Computed values

| crystal | space group | system | method | result |
|---|---|---|---|---|
| zincblende cadmium(II) sulfide | F-43m | +3% biaxial strain in the (111) plane | Stillinger-Weber (force field) | E(ε) − E(0) 18.34 meV atom⁻¹; average in-plane stress (tensile positive) 3.786 GPa |
| tetragonal hafnium dioxide | - | -1% uniaxial strain along [001] | DFT-PBE | E(ε) − E(0) 1.106 meV atom⁻¹; stress along the uniaxial loading direction (positive for tension) -2.834 GPa |